Compound  System  Functional  Remark  Lattice constant along the armchair (AC) axis [Å]  Lattice constant along the zigzag (ZZ) axis [Å]  Thickness between the outermost atomic planes [Å]  Polar displacement of the metal atoms along the armchair direction [Å]  in-plane dipole moment per unit area (2D polarization) [pC/m]  Voltage of the top-side vacuum with respect to the bottom-side vacuum [V]
monolayer Sn₂SeTe in the SnS structure, Sn and Se on top, Sn and Te at the bottom  structural relaxation initialized in a polar state  r2SCAN+rVV10  not checked against measurements  4.627  4.335  2.87  0.346  291  0.015
an SnS-type monolayer of PbGeS2 (Ge and S above, Pb and S below)  relaxed from a polar start  r2SCAN+rVV10  not checked against measurements; another form is lower than the polar one  4.361  3.888  2.77  0.423  334  -1.365